DFT results

Compound & Symmetry & Case & Theory & D(E) averaged from about 0.2 eV below to about 0.2 eV above E_F [states/eV per atom] & Energy difference ΔE with respect to the unstrained lattice [meV per atom] & Direction-averaged in-plane stress σ_ip (positive for tension) [GPa] \\
\hline
Ti3IrSi4 & Pm & +1% biaxial strain in the (001) plane & GGA-PBE & 0.547 & 2.052 & 2.264 \\